Computed values

We ran DFT (LDA) on the (10-10) facet of MgSiP2 (magnesium silicon phosphide) (space group R-3m, No. 166) (7.1 Å thin film) (remark: doubtful: it includes the strain energy of another functional's geometry) and found that its surface energy is 1.06 J/m². As measured, SiC (phase not stated) has a mean surface energy of 2.8 J/m² (ceramic). We ran non-SCC DFTB (tight binding) on the (11-20) facet of SiC (silicon carbide) (space group P3m1, No. 156) (6.2 Å thin film) and found that its surface energy is 2.44 J/m². When Sc4AlN5(100) (space group C2/m, No. 12) (13.5 Å thin film) is calculated with DFT-PBEsol, the surface energy is 3.59 J/m². We ran SevenNet-l3i5 (machine-learned potential) on rutile-type vanadium(II) fluoride(001) (6.6 Å thin film) and found that its surface energy is 1.00 J/m². We ran r²SCAN+rVV10 on the (100) surface of RuB2 (space group Pmmn) (7.1 Å film) (remark: doubtful: it includes the strain energy of another functional's geometry) and found that its surface energy is 3.03 J/m². When hcp manganese(0001) (16.1 Å thin film) is calculated with PET-OMAD-S (machine-learned potential), the surface energy is 3.11 J/m². In experiments on Sn (I41/amd), the mean surface energy is 0.68 J/m² (solid at melting point). When the (110) surface of beta-Sn (space group I41/amd) (6.3 Å film) is calculated with DFT-PBE, the surface energy is 0.58 J/m². We ran DFT-PBEsol on Nb3CN2(010) (space group Immm, No. 71) (8.8 Å thin film) (remark: doubtful: it includes the strain energy of another functional's geometry) and found that its surface energy is 1.65 J/m².